Simulation summary

MACE-MPA-0 (machine-learned potential) predicts that tetragonal Ni4Cr in I4/m, #87 has a formation energy of 0.00 eV/atom.